Simulation summary

Crystal  Case  Method  Remark  per-cell infrared absorption intensity for light polarized normal to the surface [km/mol]
α-cristobalite SiO₂(101) slab bearing 4.9 single silanols (≡Si-OH) per square nanometer of surface  band of the O-H stretch of OH bonded to Si (2 modes per cell) at the reacting site after the step Hf-O-H* + HfCl4 → Hf-O-HfCl3* + HCl (earlier: HfCl4 binds at O-H and loses Cl as HCl, then H2O replaces the grafted group's Cl with OH, releasing HCl (three times)), 1.6 nm² surface cell  rev-vdW-DF2  not checked against measurements; the product may have lower forms  15